Within HSE06+D3(BJ), a sheet of VPt₂S₄Te₂ (C2/m) (1 layer) (remark: doubtful) is found to have a mean density of states in a window of roughly ±0.2 eV centred on EF of 0.121 states/eV per atom, a spin polarisation in the vicinity of the Fermi level of 76.78 % and a largest local magnetic moment (spin contribution) of 1.464 μ_B.
A V_Cu⁰ center in Pd₅Cu₂Sb (C2/m) (32-atom cell) was studied in DFT-r2SCAN, where its average outward relaxation of the first-neighbor shell around the defect equals -0.026 Å and its maximum host-atom displacement equals 0.086 Å.
Within HSE06+BSE, a sheet of Hf3SnS8 (P2/m) (1 layer) is found to have an exciton binding energy (lowest direct state) of 0.796 eV and an E_opt (first bright exciton) of 1.755 eV.
Al3Ga3PAs5 (R3) was studied in PET-OMat-S (machine-learned potential), where its bulk modulus equals 64 GPa.